DFT results

With SevenNet-0 (machine-learned potential), we obtain for monoclinic PbCdAsSb in Cc, No. 9 a Hill shear modulus of 5.53 GPa, an E$_{Hill}$ of 15.70 GPa, a VRH Poisson's ratio of 0.419, an isotropic aggregate V$_P$ of 2.537 km/s, a transverse elastic wave velocity in the polycrystal of 0.948 km/s and a Debye temperature Θ$_D$ from the average sound velocity of 98.10 K.